formula, space group, case, functional, result
Ba4AgHgGeSb, R3m, (01-15) surface, r2SCAN, surface energy 0.51 J/m2
Zn2TiGeN4, "Pc, No. 7", (010) surface plane, r2SCAN, ionization potential 5.74 eV
Cu3Cd2Zn, "P63/mmc, No. 194", -, r2SCAN, bulk modulus 112 GPa
Si4B3O11N, "P-6, No. 174", -, r2SCAN, volume 12.3 Å³/atom